Calculated properties

Compound & Space group & Method & Result \\
\hline
orthorhombic SrMg$_{2}$Au & Cmcm & r2SCAN meta-GGA & cell length a 4.421 Å; b lattice parameter 11.39 Å; c-axis length 8.319 Å; density 5.285 g/cm3; average distance from each atom to its closest neighbor 2.916 Å; average distance from Au to its 9 nearest neighbors 2.979 Å \\
monoclinic PbSnSSe & Cm & r²SCAN+rVV10 & cell length a 14.52 Å; b lattice parameter 4.155 Å; c-axis length 8.781 Å; density 6.786 g/cm3; average distance from each atom to its closest neighbor 2.700 Å; angle between the a and c axes of the conventional cell 126.2 degrees \\